Q: What does r2SCAN+rVV10 give for the polar Pca2₁ phase of ZrO$_2$ with 6.25 cat.% In and 6.25 cat.% Nb (fully relaxed, one Zr$_{28}$In$_2$Nb$_2$O$_{64}$ SQS, uniform switching through the tetragonal P4_2/nmc structure)?
A: The V$_{TS}$ per cation is 33.98 Å^3 and the calculated energy band gap (at the transition state) is 3.7 eV.

Q: What does r2SCAN+rVV10 give for (dimethylamino)trimethylsilane adsorbed on native oxide of Co metal (wurtzite CoO(0001) model, 5.7 bridging OH groups per nm²) (supercell area of 1.40 nm²) (remark: not checked against measurements)?
A: The molecular E$_{ads}$, negative for exothermic adsorption is -0.81 eV.

Q: What does PBEsol give for Ni_1 on Ta(110) (remark: the same calculation in r2SCAN+rVV10 missed its lab check on barriers)?
A: The hopping diffusion barrier E$_{hop}$ along the lowest-barrier direction is 0.507 eV.

Q: What does ωB97M(2)//PBE0-D3(BJ) give for the gas-phase reaction SiH2Br2 + H2O → SiHBr2(OH) + H2 (remark: not checked against measurements; the barrier from the reactants' complex may be much higher)?
A: The ΔH‡ (298 K), one step, relative to separated reactants is 140.2 kJ/mol.